Computed values

H/Si(100)-(2×1) (two H per dimer, one on each atom), one impact of a neutral 25 eV Kr atom, normal incidence, aim point 0.1 Å from the highest-lying Si, line–atom distances 0.58 Å (H, 1.4 Å above top) and 0.10 Å (Si, at top), 0 K slab, depth = distance below the highest host atom, negative when above; r²SCAN molecular dynamics (remark: one trajectory, not a mean); distance of the incident particle from the nearest target atom 1.3 fs into the simulation 3.11 Å; distance of the incident particle from the nearest target atom 9.8 fs into the simulation 2.50 Å; distance of the incident particle from the nearest target atom 18.5 fs into the simulation 2.04 Å; distance of the incident particle from the nearest target atom 26.9 fs into the simulation 2.20 Å; distance of the incident particle from the nearest target atom 36.6 fs into the simulation 2.06 Å; distance of the incident particle from the nearest target atom 46.7 fs into the simulation 1.83 Å